We ran hybrid DFT (HSE06) on Mg_Hf-Si_Hf in ferroelectric orthorhombic HfO2 (lowest-energy structure taken separately for each charge) (remark: not checked against measurements) and found that its relaxation volume in charge state -2 with the Fermi level at the valence band maximum is -1.7 Å^3, its relaxation volume ΔV_rel of the -2 charge state, Fermi energy at the conduction band edge is -4.6 Å^3, its strain derivative of the defect formation energy, dE_f/dε, for biaxial tension in the (001) plane, q = -2, EF at the VBM is 112 meV/% and its formation energy strain slope, uniaxial tension ∥ [100], q = -2, EF − E_VBM = 0 is 39 meV/%.
When the bound H–vacancy pair, with the vacancy on the Ti site, in orthorhombic TiSi2 (space group Cmcm) (H coordinated by 2 Si and 2 Ti) is calculated with DFT (r2SCAN) (remark: rough, from a coarse k-mesh), the defect relaxation volume is -3.5 Å^3.
We ran DFT (r2SCAN) on the point defect Cl_i in rutile SnO2 (space group P4_2/mnm) (at the energy minimum of the migration path) (remark: a rival form or path lies close; not checked against measurements) and found that its relaxation volume in charge state +1 with the Fermi level at the valence band maximum is 17.1 Å^3 and its relaxation volume ΔV_rel of the +1 charge state, Fermi energy at the conduction band edge is 25.7 Å^3.
When the point defect La_i in beta-Si3N4 (space group P6_3/m) (at the energy minimum of the migration path) is calculated with DFT (PBEsol) (remark: not checked against measurements), the relaxation volume in charge state +3 with the Fermi level at the valence band maximum is 8.4 Å^3 and the relaxation volume ΔV_rel of the +3 charge state, Fermi energy at the conduction band edge is 14.7 Å^3.
When interstitial Zn in zinc-blende SiGe (space group F-43m) (an ordered alloy, in the lowest form on its migration path) is calculated with hybrid DFT (HSE06) (remark: a rival form or path lies close; not checked against measurements), the relaxation volume in charge state +2 with the Fermi level at the valence band maximum is 13.8 Å^3 and the relaxation volume ΔV_rel of the +2 charge state, Fermi energy at the conduction band edge is 8.2 Å^3.
When S on N's site next to a vacancy of N in wurtzite AlN (space group P63mc) (in the lowest form on its migration path) is calculated with DD-r2SCAN (remark: the pair may not be bound; a rival form or path lies close; not checked against measurements), the relaxation volume in charge state +2 with the Fermi level at the valence band maximum is 11.5 Å^3 and the relaxation volume ΔV_rel of the +2 charge state, Fermi energy at the conduction band edge is 25.5 Å^3.
When Y on Al's site next to a vacancy of Al in α-Al2O3 (space group R-3c) (in the lowest form on its migration path) is calculated with DFT (r2SCAN) (remark: a rival form or path lies close; not checked against measurements), the relaxation volume in charge state -3 with the Fermi level at the valence band maximum is 17.2 Å^3 and the relaxation volume ΔV_rel of the -3 charge state, Fermi energy at the conduction band edge is -6.7 Å^3.
We ran DFT (PBEsol) on the point defect Cu_i in anatase TiO2 (at the energy minimum of the migration path) (remark: not checked against measurements) and found that its relaxation volume in charge state +2 with the Fermi level at the valence band maximum is 7.7 Å^3 and its relaxation volume ΔV_rel of the +2 charge state, Fermi energy at the conduction band edge is 5.3 Å^3.
When Al_Zr-C_O in monoclinic ZrHfO4 (space group Pc) (chemically ordered alloy, most stable configuration at every charge state) is calculated with DD-r2SCAN (remark: not checked against measurements), the relaxation volume in charge state +3 with the Fermi level at the valence band maximum is 3.3 Å^3, the relaxation volume ΔV_rel of the +3 charge state, Fermi energy at the conduction band edge is 9.7 Å^3, the strain derivative of the defect formation energy, dE_f/dε, for biaxial tension in the (001) plane, q = +3, EF at the VBM is -108 meV/% and the formation energy strain slope, uniaxial tension ∥ [100], q = +3, EF − E_VBM = 0 is -72 meV/%.
When Nb on C's site in C (space group Fd-3m) (in its lowest form at each charge) is calculated with DFT (r2SCAN), the V_rel (q = 0) is 15.5 Å^3, the biaxial strain coefficient of the defect formation energy ((001) plane, tensile positive), lowest value over all orientations, charge state 0 is -820 meV/%, the biaxial strain coefficient of the defect formation energy ((001) plane, tensile positive), highest value over all orientations, charge state 0 is -699 meV/%, the lowest slope of formation energy vs. tensile strain among defect orientations, uniaxial stress along [110], charge 0 is -404 meV/% and the maximum ∂E_form/∂ε over orientations, uniaxial tension along [110] with lateral relaxation, charge state 0 is -345 meV/%.
We ran r2SCAN (VASP) on Y_In at the (111) intrinsic stacking fault in cubic InP (space group F-43m) (q = 0) and found that its V_rel (far from the fault) is 10.0 Å^3.
We ran DFT (r2SCAN) on interstitial Au in bixbyite In2O3 (space group Ia-3) (in the lowest form on its migration path) (remark: not checked against measurements) and found that its relaxation volume in charge state +3 with the Fermi level at the valence band maximum is 20.6 Å^3 and its relaxation volume ΔV_rel of the +3 charge state, Fermi energy at the conduction band edge is 36.8 Å^3.
We ran hybrid DFT (HSE06) on the point defect C_i in bixbyite Y2O3 (at the energy minimum of the migration path) (remark: a rival form or path lies close; not checked against measurements) and found that its relaxation volume in charge state +4 with the Fermi level at the valence band maximum is 18.1 Å^3 and its relaxation volume ΔV_rel of the +4 charge state, Fermi energy at the conduction band edge is 36.7 Å^3.
When interstitial H in Ag (space group Fm-3m) (in the lowest form on its migration path) is calculated with RPBE (remark: a rival form or path lies close; the same calculation in PBEsol missed its lab check), the defect relaxation volume is 3.4 Å^3.
We ran DFT (PBEsol) on the point defect V_Ni in fcc Ni (at the energy minimum of the migration path) (remark: the same calculation in RPBE missed its lab check) and found that its defect relaxation volume is -3.7 Å^3.
When the point defect Li_Ga in zinc-blende GaAs (space group F-43m) (lowest-energy structure taken separately for each charge) is calculated with DFT (r2SCAN), the relaxation volume in charge state -2 with the Fermi level at the valence band maximum is -0.2 Å^3, the relaxation volume ΔV_rel of the -2 charge state, Fermi energy at the conduction band edge is -35.7 Å^3, the strain derivative of the defect formation energy, dE_f/dε, for biaxial tension in the (001) plane, q = -2, EF at the VBM is 1 meV/% and the formation energy strain slope, uniaxial tension ∥ [110], q = -2, EF − E_VBM = 0 is 1 meV/%.
We ran DFT (r2SCAN) on the bound I–vacancy pair, with the vacancy on the Ti site, in cubic TiN (space group Fm-3m) (I coordinated by 6 N and 4 Ti) (remark: rough, from a coarse k-mesh) and found that its defect relaxation volume is 16.6 Å^3.
When the point defect Si_Co in fluorite-type CoSi2 is calculated with RPBE (remark: not checked against measurements), the defect relaxation volume is 7.7 Å^3, the formation energy sensitivity to equibiaxial tensile strain in the (001) plane, ∂E_form/∂ε is -62 meV/% and the strain coefficient of the formation energy for uniaxial stress along [100], tension positive is -19 meV/%.
We ran DFT (r2SCAN) on off-center O on the Al site in cubic Al2Pt (space group Fm-3m) (remark: a host atom left its site as it relaxed) and found that its point-defect relaxation volume from a 192-site supercell calculation is 1.8 Å^3, its distance from the point-defect atom to the closest aluminum atom is 1.80 Å, its Δr(O), displacement of the defect atom from the site centre is 1.32 Å and its Bader charge of the O defect atom is -1.51 e.
We ran DFT (r2SCAN) on Os on Mo's site in Mo (space group Im-3m) and found that its point-defect relaxation volume from a 216-site supercell calculation is -1.5 Å^3, its distance from the point-defect atom to the closest molybdenum atom is 2.74 Å and its Bader charge of the Os defect atom is -1.22 e.
We ran hybrid DFT (HSE06) on Al_Si-O_i in Si-I (lowest-energy structure taken separately for each charge) and found that its relaxation volume in charge state +1 with the Fermi level at the valence band maximum is 8.6 Å^3, its relaxation volume ΔV_rel of the +1 charge state, Fermi energy at the conduction band edge is 5.8 Å^3, its minimum dE_f/dε over defect orientations for biaxial tensile strain in the (001) plane, q = +1, EF at the VBM is -140 meV/%, its maximum dE_f/dε over defect orientations for biaxial tensile strain in the (001) plane, q = +1, EF at the VBM is 81 meV/%, its lowest slope of formation energy vs. tensile strain among defect orientations, uniaxial stress along [110], charge +1, Fermi level at the valence band maximum is -71 meV/% and its max ∂E_form/∂ε for [110] uniaxial stress, tension positive, maximum taken over orientations, charge state q = +1, εF = VBM is 147 meV/%.
When the point defect N_O in sinoite (Si2N2O) (lowest-energy structure taken separately for each charge) is calculated with DFT (r2SCAN) (remark: not checked against measurements), the V_rel (q = 0) is 3.3 Å^3.
When the point defect Co_i in monoclinic ZnGaInO4 (space group P2/m) (cation-ordered structure, lowest-energy configuration along the migration path) is calculated with DFT (r2SCAN) (remark: a rival form or path lies close; not checked against measurements), the relaxation volume in charge state +2 with the Fermi level at the valence band maximum is 20.3 Å^3 and the relaxation volume ΔV_rel of the +2 charge state, Fermi energy at the conduction band edge is 26.6 Å^3.
When the point defect V_Si in orthorhombic Ru2Si (space group Pnma) is calculated with DFT (r2SCAN), the point-defect relaxation volume from a 192-site supercell calculation is -5.7 Å^3 and the distance from the vacancy to the nearest Ru atom is 2.29 Å.